HSE run on w-AlN, C_i defect, charge +1, spin 1/2, about Cs symmetry, nucleus: Al with 4 N at 1.85 to 1.91 Å, 1.91 Å from the atom with the most spin finished: quadrupole coupling eQVzz/h of ²⁷Al = 16.8 MHz, field-gradient asymmetry η = 0.22, net spin on the atom (in its Voronoi cell) = 0.010 electrons, net s spin on the atom (in its PAW sphere) = -0.001 electrons, net p spin on the atom (in its PAW sphere) = -0.001 electrons, net d spin on the atom (in its PAW sphere) = 0.003 electrons
r²SCAN on HSE06 geometries run on alpha-Al2O3 [R-3c], P on Al's site, charge -1, spin 1/2, about C3 symmetry, nucleus: Al with 6 O at 1.87 to 1.98 Å, 3.18 Å from the atom with the most spin finished: quadrupole coupling eQVzz/h of ²⁷Al = 2.28 MHz, net spin on the atom (in its Voronoi cell) = 0.008 electrons